## the gas-phase dissociation MoCp2Cl2 → MoCpCl2 + Cp
PBE0-D3(BJ)//ωB97X-D3(BJ) results
remark: not checked against measurements
bond dissociation energy D_0: 2.46 eV

## gas-phase reaction [ZnI2]2 → 2 ZnI2
a collision-limit estimate on ωB97M-V//PBE0-D3(BJ) results
remark: not checked against measurements
upper limit of log10 k∞ (k∞ in s⁻¹) at 200 °C: 8.3
upper limit of log10 k∞ (k∞ in s⁻¹) at 300 °C: 9.8
upper limit of log10 k∞ (k∞ in s⁻¹) at 400 °C: 10.8

## the gas-phase dissociative ionization e⁻ + SnCl2(OH) → SnCl2⁺ + OH + 2 e⁻
CCSD(T)//ωB97X-D3(BJ) results
remark: not checked against measurements
thermodynamic threshold energy at 0 K: 11.85 eV

## 4H-silicon carbide, sulfur–hydrogen complex (S_C–H_i), 4H polytype, charge +1, Cs symmetry, local vibrational mode: the highest of 3, mainly a stretch of Si-H
HSE06 at r2SCAN's lattice results
harmonic wavenumber: 2182 cm⁻¹

## a-SiO2 slab with 4.1 surface OH per nm², reaction O-[C4H12NSi]* + Hf(OtBu)4 → O-Hf(OtBu)3* + [C4H12NSi]OtBu (Hf(OtBu)4 = tetrakis(tert-butoxo)hafnium) at a full inhibitor layer of bis(dimethylamino)dimethylsilane (bound by SiMe2(NMe2)2 + H* → SiC4H12N* + C2H7N; 2.1 per nm²), less one molecule per cell,, A = 1.45 nm² per cell
r2SCAN+rVV10 results
remark: not checked against measurements; one patch of a glass that a learned potential made; the reference layer relaxed to a lower form; the slab has a lower form
ΔEr for forming the adsorbed products from the non-interacting reactants: -0.17 eV
overall energy change of reaction from isolated reactants to isolated products: 0.24 eV

## H-terminated Ge(111), reaction GeH3(g) + H* → GeH4(g) (abstraction by a radical) at a surface Ge atom, A = 1.25 nm² per surface cell
r2SCAN+rVV10 results
remark: this method missed its lab check on barriers
surface reaction barrier from the adsorbed reactant, E_act: 0.18 eV
transition-state energy relative to the separated reactants: 0.02 eV
reverse reaction barrier relative to the adsorbed product state: 0.74 eV
max(Ej − Ei) over all states i and later states j of the reaction path, including the desorbed state: 0.18 eV

## gas-phase dissociative ionization e⁻ + In(vinyl)2 → In(vinyl)⁺ + C2H3 + 2 e⁻
B2GP-PLYP-D3(BJ)//ωB97X-D3(BJ) results
remark: not checked against measurements
thermodynamic threshold energy at 0 K: 8.83 eV

## isolated neutral La–Au atom pair, most stable electronic state found within the spin-unrestricted approach
scalar-relativistic CCSD(T) results
remark: unlike r2SCAN's
number of spin-up minus spin-down electrons with the atoms 0.8 Å apart: 4
number of spin-up minus spin-down electrons with the atoms 2.2 Å apart: 0.00
number of spin-up minus spin-down electrons with the atoms 2.4 Å apart: 0.00

## NiAl (Pm-3m), free-standing 1.29 nm thick (100) film, 9 atomic layers, both faces Al-terminated, with 6.1 H atoms/nm² adsorbed in an ordered layer on the top face, 300 K, current along [011]
r2SCAN results
remark: not checked against measurements
Sharvin conductance per unit width: 14.7 G₀/nm
Sharvin conductance per unit area: 0.882 ×10¹⁵ S/m²
ratio of ballistic conductance per cross-sectional area to that of the bulk: 0.857
conductivity relative to bulk at the same constant relaxation time: 0.762
ballistic conductance relative to the clean film along the same crystal direction: 0.932

## a-Al2O3 slab with 7.2 surface OH per nm², pyridine adsorbed, A = 1.11 nm² per cell
transition-state theory on rev-vdW-DF2//r2SCAN+rVV10 results
remark: not checked against measurements; includes a surface proton's move; one patch of a glass that a learned potential made; the slab has a lower form
Arrhenius desorption activation energy of the intact molecule at 250 °C: 1.20 eV
log10 of the rate constant for non-dissociative desorption in s⁻¹ at 150 °C: 2.8
log10 of the rate constant for non-dissociative desorption in s⁻¹ at 250 °C: 5.6
log10 of the rate constant for non-dissociative desorption in s⁻¹ at 350 °C: 7.4
log10 of the rate constant for non-dissociative desorption in s⁻¹ at 450 °C: 8.7

## monoclinic gallium oxide, manganese on the gallium site (MnGa), charge 0, spin 2, on the Ga site with 6 O at a mean 2.00 Å, about C1 symmetry, nucleus: O with 3 Ga at 1.84 to 2.03 Å and 1 Mn at 2.21 Å, 2.21 Å from the atom with the most spin
PBEsol on HSE06 geometries results
isotropic hyperfine parameter a for ¹⁷O: -13.8 MHz
¹⁷O dipolar hyperfine coupling T (A∥ = a_iso + 2T): -2.47 MHz
spin-up minus spin-down electron count in the atom's Voronoi cell: 0.068 electrons

## amorphous indium gallium zinc oxide with an atomic ratio of In:Ga:Zn = 1:2:1, O atom (neighbours Ga at 1.89 Å (which has 4 O), Zn at 1.99 Å (4 O), Ga at 1.99 Å (4 O), In at 2.29 Å (5 O); 2.43 Å from the defect) at interstitial H (charge -1; as H on metal; nearest metals Ga at 1.7 Å, In at 2.1 Å, In at 2.4 Å, Zn at 2.8 Å and In at 3.0 Å)
r2SCAN results
remark: such values missed their lab check; a learned potential made the glass; usually not the lowest form at this charge; includes a lasting rearrangement of the glass
¹⁷O QCC (C_Q): -2.93 MHz
ηQ: 0.46

## fluorinated monoclinic ZrO2(-111), with 18.0 F per nm², etch step HBr(g) → Br (on 1 Zr) + H (on 1 O) (HBr splitting its H-Br bond, starting over Zr and O), simulation cell of 1.33 nm²
HSE06-D3(BJ)//r2SCAN+rVV10 results
remark: the surface is metastable, as it has a lower form
calculated pre-reaction bandgap of the thin slab with surface states: 5.85 eV
HOMO level of the slab before the etch step (E_vac = 0): -10.49 eV
pre-reaction lowest unoccupied energy level of the slab with respect to vacuum: -4.64 eV
calculated band gap of the thin slab at the transition state, including surface states: 4.00 eV

## LuPd2Si (Pnma), r2SCAN structure, axes c < b < a
HSE06 results
specific Sharvin conductance, (111) plane: 0.237 ×10¹⁵ S/m²

## clean W(110) surface, reaction Mo(NMe2)4 → C8H23MoN4* + H* (by C-H scission; Mo(NMe2)4 = tetrakis(dimethylamido)molybdenum) at a full inhibitor layer of (dimethylamino)trimethylsilane (bound by SiMe3(NMe2) → SiC5H14N* + ½ H2; 2.0 per nm²), 10 Pa gas pressure, 1.48 nm² cell
transition-state theory on r2SCAN+rVV10 results
remark: not checked against measurements; an unconfirmed saddle; with estimated vibrations
kB T² d ln k/dT for the reaction from the adsorbed state at 250 °C: 1.29 eV
log₁₀ of the Arrhenius prefactor for the surface reaction starting from the adsorbed state, in s⁻¹, at 250 °C: 8.6
log10 of the first-order rate constant for reaction of the adsorbed species, in s⁻¹, at 250 °C: -3.8
log10 γ (γ = reaction probability per collision) at 250 °C: -17.8

## bare Al(111), Mo atom (in Cl3Mo; bonded to 3 Cl, and to 7 Al of the surface) of the adsorbed product of the step MoCl4* → MoCl3* + Cl* (earlier: MoCl5 dissociates at its bond to Cl), coverage 0.91 per nm²
PBEsol ΔSCF on r2SCAN+rVV10 geometries results
remark: not checked against measurements; the product may have lower forms; less sure for a transition metal in a compound
Mo 3d5/2 core-level shift vs. Mo bonded to 6 C in gaseous molybdenum hexacarbonyl (adsorbate-free surface work function added): -3.37 eV

## isolated neutral N–Cu atom pair, energetically lowest electronic state obtained
scalar-relativistic r2SCAN results
highest occupied molecular orbital energy at a separation of 0.9 Å: -4.93 eV
highest occupied molecular orbital energy at a separation of 1 Å: -5.54 eV
highest occupied molecular orbital energy at a separation of 1.1 Å: -5.72 eV
highest occupied molecular orbital energy at a separation of 1.2 Å: -5.85 eV
highest occupied molecular orbital energy at a separation of 1.3 Å: -5.92 eV
highest occupied molecular orbital energy at a separation of 1.4 Å: -5.94 eV

## amorphous indium gallium zinc oxide with an atomic ratio of In:Ga:Zn = 2:2:1, Ga atom (bonded to 4 O at 1.81 to 1.88 Å), undefected host, quenched structure no. 2
r2SCAN with semicore states results
remark: such values missed their lab check; a learned potential made the glass
nuclear quadrupole coupling constant C_Q of ⁷¹Ga: 11.9 MHz

## nitrogen-on-oxygen substitutional defect in InGaZnO4 (amorphous), 3-fold O site, pre-defect distances 1.84/1.88 Å to Ga and 2.03 Å to Zn
DD-PBE0 results
remark: a learned potential made the glass; not checked against measurements, and a related check on crystals missed; a single hole may be bound too weakly; one site in one model
correlation energy U including structural relaxation: -0.02 eV

## amorphous WO3 surface bearing 4.1 OH groups per square nanometer, a model of the native oxide on W metal, reaction C3H9OSi* + H2 → C3H10OSi + H* at a full inhibitor layer of (dimethylamino)trimethylsilane (bound by SiMe3(NMe2) + H* → SiC3H9* + C2H7N; 2.7 per nm²), A = 1.46 nm² per cell
HSE06-D3(BJ)//r2SCAN+rVV10 results
remark: r2SCAN+rVV10 missed its lab check on layers' densities and losses; one patch of a glass that a learned potential made
ETS − EIS, with the adsorbed state as initial state (IS): 2.35 eV
transition-state energy relative to the separated reactants: 2.26 eV
ΔEr for forming the adsorbed products from the non-interacting reactants: 1.49 eV
overall energy change of reaction from isolated reactants to isolated products: 1.82 eV
gaseous product desorption energy: 0.33 eV

## amorphous indium gallium zinc oxide with an atomic ratio of In:Ga:Zn = 4:1:1, O atom (bonded to 2 In and 1 Ga; 2.50 Å from the defect) at an O vacancy holding one H (charge -1; as H on metal; the missing O was bonded to 3 In and 1 Ga; nearest metals In at 1.6 Å, In at 1.7 Å, In at 2.5 Å, In at 3.3 Å and In at 3.4 Å)
r2SCAN results
remark: not checked against measurements; a learned potential made the glass; it may ionize in a larger cell; metals trap two of the electrons, and in HSE06 such forms are almost never as stable as charge +1; without the cell's charged background, about 0.2 eV higher per unit of positive charge; with the core hole its sign may differ
initial-state O 1s binding energy relative to the average for oxygen in the defect-free film: -0.29 eV
initial-state oxygen 1s core-electron binding energy minus that of the same atom without the defect: -0.18 eV

## gaseous ReO2⁺, cation of: rhenium dioxide
ωB97M-V//ωB97X-D3(BJ) results
remark: a ground state's spin is unsure
GS spin multiplicity: 3

## gaseous CF2BrI, name: bromodifluoroiodomethane
ωB97M-V//ωB97X-D3(BJ) results
IE_v: 10.07 eV
adiabatic IP: 9.92 eV

## gallium zinc oxide (amorphous, 2 Ga per 1 Zn), O atom (bonded to 2 Ga and 1 Zn; 2.89 Å from the defect) at an O vacancy (charge 0; the missing O was bonded to 2 Ga and 1 Zn; nearest metals Ga at 1.5 Å, Ga at 1.7 Å, Zn at 2.2 Å, Ga at 3.2 Å and Ga at 3.3 Å)
r2SCAN results
remark: not checked against measurements; a learned potential made the glass; with the core hole its sign may differ
initial-state O 1s binding energy relative to the average for oxygen in the defect-free film: 0.51 eV
initial-state oxygen 1s core-electron binding energy minus that of the same atom without the defect: 0.31 eV

## CuAu-ordered Ga0.5Al0.5As (P-4m2, #115), platinum on the gallium site (PtGa), chemically ordered alloy
r2SCAN with HSE06 band edges results
remark: a charge may not be stable
most positive stable charge state: 2 e

## gas-phase dissociation InMe2(NH2) → InMe2 + NH2
PBE0-D3(BJ)//ωB97X-D3(BJ) results
remark: not checked against measurements
bond dissociation energy D_0: 3.14 eV

## cobalt disilicide (Fm-3m, #225), gallium on the silicon site (GaSi)
PBEsol + defect scattering theory results
remark: not checked against measurements
dilute-limit defect resistivity per at.%: 1.37 μΩ cm per at.%

## CH3N/Rh(111)
rev-vdW-DF2 results
remark: this method missed its lab check
energy of formation from CH4(g), NH3(g) and H2(g): 0.33 eV

## tungsten disilicide (I4/mmm, #139), decohesion between adjacent (103) planes, C11b structure, cleaved between layers 2.00 Å apart, both surfaces terminated by W and Si
r2SCAN results
rigid decohesion energy at an opening of 0.15 Å: 0.207 J/m^2
rigid decohesion energy at an opening of 0.3 Å: 0.713 J/m^2
rigid decohesion energy at an opening of 0.45 Å: 1.374 J/m^2
rigid decohesion energy at an opening of 0.52 Å: 1.704 J/m^2
rigid decohesion energy at an opening of 0.6 Å: 2.081 J/m^2
rigid decohesion energy at an opening of 0.8 Å: 2.958 J/m^2

## Si(110)–SiO2 interface model 2, O atom (bonded to 2 Si at 1.61 Å with an angle of 123°; 3.5 Å from the defect's centre; 0.4 Å into the amorphous SiO2 from the interface) at a Si dangling bond (backed by three Si, a centre of the Pb family) (charge +1; 2.6 Å into the Si from the interface) in a stack
HSE06 results
remark: one small model of the interface
ground-state intrinsic atomic orbital (IAO) charge on the oxygen atom: -0.90 e

## tetragonal ZrO2 in P42/nmc with Ge at 6.25% of the cation sites and uncompensated O vacancies at 1.56% of the O sites, cell and ions relaxed to zero stress, single Zr30Ge2O63 SQS cell
LDA results
remark: not checked against measurements
tr(ε∞)/3: 5.61

## ReH3⁺ formation from gas-phase ReH4 (e⁻ + ReH4 → ReH3⁺ + H + 2e⁻)
PBE0-D3(BJ)//ωB97X-D3(BJ) results
remark: not checked against measurements
thermodynamic threshold energy at 0 K: 10.41 eV